Simulation summary

Task: estimate the ωB97X-D3(BJ) result for PtF6 + In(CH3)3 → Pt(CH3)F5 + In(CH3)2F (gas-phase ligand exchange).
Answer: interatomic distance R(In-F) of the newly created bond in the second product 1.98 Å, Mayer bond order of the new In-F bond in the second product 0.78 and partial atomic charge of indium in the second product (Hirshfeld method) 0.68 e